Simulation summary

- spinel Co3Se4 (Fd-3m): r²SCAN largest spin moment within a sphere 2.04 μB
- ScCo2Al (Pmma, No. 51): r2SCAN with spin–orbit coupling magnetic anisotropy constant 1.02 MJ/m³, magnetic anisotropy energy 0.19 meV per magnetic atom, magnetic anisotropy field 4.6 T, magnetic hardness parameter 2.05, bound on the energy product 61 kJ/m³, spin magnetisation 0.55 T
- HoRhGe (Pnma, No. 62): r²SCAN elastic constant (C44) 77.5 GPa, elastic constant (C55) 58.8 GPa, elastic constant (C66) 68.9 GPa
- C24H16Cl2Cu2N2O2 (P-1, No. 2): r2SCAN+rVV10 shear modulus 6.3 GPa, Young's modulus 17.1 GPa, Poisson ratio 0.35, density 1.96 g/cm³, hydrostatic bulk modulus 18.0 GPa, universal anisotropy index 8.8
- LaMgAuGa2 (Imm2, No. 44): r²SCAN absorption of a small sphere in water (400 to 700 nm) 15 μm²/μm³, absorption of a small sphere in water (700 to 1350 nm) 5.2 μm²/μm³
- MgSb3 (Pmm2, No. 25): r2SCAN+rVV10 permittivity at 633 nm (ε1) 3.9, permittivity at 633 nm (ε2) 23
- Cs3GaO3 (C2/m): r²SCAN distance to the next valence band 0.00 eV
- NaTaOCl4 (C2, No. 5): r2SCAN+rVV10 mean Bader basin volume (Na) 10.2 Å³, mean Bader basin volume (Ta) 10.1 Å³, mean Bader basin volume (O) 14.5 Å³, mean Bader basin volume (Cl) 30.2 Å³
- Cu5Al2 (Cccm, No. 66): r²SCAN colour CIELAB (L*) 89, colour CIELAB (a*) -2, colour CIELAB (b*) 23, colour CIELAB (C*) 23
- Cr2ReO6 (P4_2/mnm, No. 136): r2SCAN+U mean spins with what they induce (Cr) 3 μB, mean spins with what they induce (Re) 1 μB
- Mg6PdZn5 (P2/m): r²SCAN absorption of a small sphere in water (400 to 700 nm) 8.4 μm²/μm³, absorption of a small sphere in water (700 to 1350 nm) 1.6 μm²/μm³
- KPuMo2O8 (P-3m1, No. 164): HSE06 calculated band gap 2.57 eV
- CsVI3 (P63/mmc): r2SCAN+U+rVV10 gap slope with pressure -51.9 meV/GPa, calculated gap slope with log volume 0.85 eV, calculated least direct gap slope with log volume 0.86 eV, log moment slope with log volume 0.07, hydrostatic bulk modulus 16.5 GPa
- C15H15O2RuS (P-1, No. 2): r2SCAN+rVV10 electron density of states mass 11 m_e, effective density of conduction states at 300 K 8.8e+20 per cm³, distance to the next conduction band 0.44 eV, hole mass 4.5 m_e, hole density of states mass 5.2 m_e, effective density of valence states at 300 K 3e+20 per cm³
- CrRhSnO6 (P42nm): r2SCAN+U bulk over shear modulus 2.21, longitudinal sound speed 7.52 km/s, transverse sound speed 4.00 km/s, mean sound speed 4.47 km/s, Debye temperature 603 K, minimum lattice thermal conductivity 1.8 W/(m K)
- Cu3(SeO3)2Cl2 (P-1): r2SCAN+U magnetic moment 0.00 μB per atom
- Hf(HPO3)2 (P-3, No. 147): r2SCAN+rVV10 mean Bader basin volume (Hf) 9.8 Å³, mean Bader basin volume (H) 9.0 Å³, mean Bader basin volume (P) 3.6 Å³, mean Bader basin volume (O) 16.5 Å³
- CrNiPd3 (C2/c, No. 15): r²SCAN formation energy -0.06 eV per atom
- Sr3Pt4Sb4 (Immm): r2SCAN+rVV10 absorption of a small sphere in water (400 to 700 nm) 23 μm²/μm³, absorption of a small sphere in water (700 to 1350 nm) 6.7 μm²/μm³
- CoRh2Se6 (C2/m, No. 12): r²SCAN elastic constant (C11) 230 GPa, elastic constant (C12) 61.0 GPa, elastic constant (C13) 63.0 GPa, elastic constant (C22) 172 GPa, elastic constant (C23) 51.8 GPa, elastic constant (C33) 137 GPa
- CaY6Te8 (Fm-3m, No. 225): r2SCAN+rVV10 states at the Fermi level 0.32 per eV per atom
- Li2Ca2BiSb (P-6m2): r2SCAN+rVV10 electron mass (in the ab plane) 0.33 m_e, electron mass (along c) 0.98 m_e
- Ba6Bi2AsP (P2_1/c, No. 14): r2SCAN+rVV10 elastic constant (C46) -0.2 GPa
- Ta5Mo4Cr (P4/mmm, No. 123): r²SCAN nearest neighbours (Ta–Cr) 2.73 Å, nearest neighbours (Ta–Mo) 2.77 Å